Calculated properties

According to r2SCAN+D3(BJ), Pd3 S5 Se1 [R3, no. 146] has a formation enthalpy of -0.31 eV atom⁻¹.
According to optPBE-vdW, Ga2 Hf1 Mg1 Pt4 [Amm2, no. 38] (remark: doubtful: it includes the strain energy of another functional's geometry) has a formation enthalpy of -0.82 eV atom⁻¹.
At the DFT (LDA) level, V5In4 [I4/mmm] shows a theoretical bandgap of 0.00 eV.
At the PET-MAD-S 1.6 (machine-learned potential) level, Cl1 F2 Na1 Sn1 [P21/m, no. 11] shows a volume per atom of 19.2 Å³/atom.
At the hybrid DFT (HSE06) level, Bi1 Na1 O6 Ru1 Sb1 [R3, no. 146] (+2.4% biaxial strain in the (0001) plane, other dimensions held) shows a theoretical bandgap of 0.00 eV.
According to MS2, Fe6 In1 Si1 [P-6m2, no. 187] has an average DOS within approximately ±0.2 eV of the Fermi level of 0.514 states/eV per atom, a spin polarization near E_F of -18.96 % and a largest atomic spin magnetic moment of 2.264 μ_B.
According to r2SCAN+D3(BJ), C4H16Cl6N2Pt [Immm, no. 71] (-1.6% uniaxial strain along [100]) has a maximum distance from Pt to its first-shell neighbors of 2.341 Å and an average transverse strain of 0.301 %.
According to hybrid DFT (HSE06), diiron silicide [P-3m1, no. 164] (+1% biaxial strain in the (0001) plane, other dimensions held) has a net magnetic moment μ of 1.49 μ_B/atom.
According to PET-OMAD-S (machine-learned potential), Al2 As1 Ga1 N2 [I4mm, no. 107] has a wavenumber of the lowest-lying optical phonon at the Brillouin zone centre (negative if imaginary) of 82.71 cm⁻¹.
At the DFT (LDA) level, TiSi [Cmmm] shows an average DOS within approximately ±0.2 eV of the Fermi level of 0.550 states/eV per atom and a mean Fermi speed of 4.536 10⁵ m/s.
According to DFT (LDA), PtPd2Cu [P4/mmm] has an elastic constant C13 of 214.6 GPa, an elastic constant C33 of 299.7 GPa, an elastic constant C44 of 103.1 GPa, a Poisson's ratio (Hill) of 0.364, an isotropic aggregate V_P of 4.795 km s⁻¹ and a transverse elastic wave velocity in the polycrystal of 2.216 km s⁻¹.
At the r2SCAN+SOC level, Bi1 Ir1 Ti6 [Pm-3, no. 200] (at 3 GPa) shows a volume per atom of 16.6 Å³/atom.